Simulation summary

bare TiN(100), reaction SiMe2(nOct)(NMe2) → C12H28NSi* + H* (by C-H scission, with the H going to the surface's N; SiMe2(nOct)(NMe2) = (dimethylamino)dimethyl(octyl)silane), 1.78 nm² cell by RPBE//r2SCAN+rVV10 (remark: r2SCAN+rVV10 missed its lab check on barriers; crowded by its periodic images) → surface reaction barrier starting from the adsorbed state 1.48 eV, TS energy relative to separated reactants 2.58 eV
(-111) facet of monoclinic HfO2 bearing 2.3 terminal and 6.9 bridging chlorine atoms per square nanometer, reaction Cl* + RuO4 → RuO4Cl* (bound by one of its O in the place of that Cl), 1.31 nm² cell by rev-vdW-DF2//r2SCAN+rVV10 (remark: r2SCAN+rVV10 missed its lab check on barriers; includes the strain of a crowded layer) → surface reaction barrier starting from the adsorbed state 1.13 eV, TS energy relative to separated reactants 0.85 eV